We ran r2SCAN molecular dynamics on the recoil ejection of HfBr from the surface of reconstructed m-HfO2(001) (initially bare) with 2.8 per nm² of O→2 Br substitutions (HfBr kicked collectively along the outward normal, 3 Hf–O + 1 Hf–Br bonds to the surface, Hf depth 2.47 Å below the top atom, cell area 1.06 nm², 0 K) (remark: not checked against measurements) and found that its estimated outward kinetic energy of the ejected HfBr2O after a recoil of 16.43 eV is 2.02 eV and its estimated outward kinetic energy of the ejected HfBrO after a recoil of 25.17 eV is 9.26 eV.